At the GGA-PBEsol level, La2Y2BiSb (space group Imma) shows an electronic density of states near the Fermi level (within about 0.4 eV) of 1.124 states/eV per atom, a highest zone-center phonon frequency of the computed cell of 175.8 1/cm and an alloy formation enthalpy from the P4/nmm parent compounds LaYBi and LaYSb of 2.180 meV atom⁻¹.
According to TPSS, Ga2NAs (space group Pmc21) has an electronic density of states near the Fermi level (within about 0.4 eV) of 0.055 states/eV per atom.
According to vdW-DF-cx, Zr2FeZn3 (space group R-3m) has an electronic density of states near the Fermi level (within about 0.4 eV) of 0.924 states/eV per atom and a maximum atom-resolved spin moment of 1.711 μ_B.
According to GGA-PBEsol, Mo2Si (space group I4/mcm) has an electronic density of states near the Fermi level (within about 0.4 eV) of 0.732 states/eV per atom and a highest zone-center phonon frequency of the computed cell of 482.7 1/cm.
According to r²SCAN, NiFe (space group C2/m) has an electronic density of states near the Fermi level (within about 0.4 eV) of 0.624 states/eV per atom, a spin polarization ratio near the Fermi energy of -56.90 % and a maximum atom-resolved spin moment of 2.955 μ_B. In the lab, Fe0.5Ni0.5 (alloy, Fm-3m) shows an ordered moment of 2.6 μB (for Fe, neutron diffraction and magnetometry).
According to LDA, Pd3PtSn4 (space group Pm) has an electronic density of states near the Fermi level (within about 0.4 eV) of 0.284 states/eV per atom.
According to MS0, Ti4Ru (space group R-3m) has an electronic density of states near the Fermi level (within about 0.4 eV) of 0.948 states/eV per atom.
According to LDA, Ta8Si3Ge (space group P422) has an electronic density of states near the Fermi level (within about 0.4 eV) of 0.601 states/eV per atom.
At the r²SCAN level, Fe3PdB2 (space group Fmm2) shows an electronic density of states near the Fermi level (within about 0.4 eV) of 0.410 states/eV per atom, a spin polarization ratio near the Fermi energy of -45.12 %, a highest zone-center phonon frequency of the computed cell of 522.3 1/cm and a maximum atom-resolved spin moment of 2.761 μ_B.
At the OFR2 level, Ir6Zn3ZrAl2 (space group Immm) (+0.75% biaxial strain in the (100) plane) shows an electronic density of states near the Fermi level (within about 0.4 eV) of 0.242 states/eV per atom.
At the r²SCAN level, ZrTi4NbN6 (space group P3m1) shows an electronic density of states near the Fermi level (within about 0.4 eV) of 0.414 states/eV per atom.
According to LAK, Y4ZrTa3As4 (space group C2/m) (remark: doubtful) has an electronic density of states near the Fermi level (within about 0.4 eV) of 0.588 states/eV per atom.